Q: What does DD-RSH-CAM give for the silver interstitial (Agᵢ) in sinoite (N₂OSi₂)?
A: The nearest-neighbour Ag–O distance, charge state +1 is 2.36 Å, the nearest-neighbour Ag–O distance, charge state 0 is 2.55 Å and the nearest-neighbour Ag–O distance, charge state -1 is 2.29 Å.

Q: What does DFT (r2SCAN) give for cleavage on the (311) plane of Al [Fm-3m] (cut between atomic planes 1.20 Å apart)?
A: The areal density of broken bonds is 53.1 per nm² and the longitudinal elastic constant normal to the plane is 150 GPa.

Q: What does HSE06-D3//r2SCAN+rVV10 give for Cl adsorbed on the clean m-ZrO₂(-111) surface (coverage 0.75 per nm²) (remark: not checked against measurements)?
A: The ΔE_ads (negative means binding) is -1.55 eV and the adsorption energy using one-half the total energy of free Cl₂ as the zero is -0.24 eV.

Task: estimate the DFT (r2SCAN) result for interstitial O in amorphous In-Ga-Zn oxide (In:Ga:Zn = 2:3:1) (charge -1, with O bonded to Ga at 1.86 Å, Ga at 1.94 Å, In at 2.20 Å) (remark: a learned potential made the glass).
Answer: AIM charge q(O) of that atom -1.31 e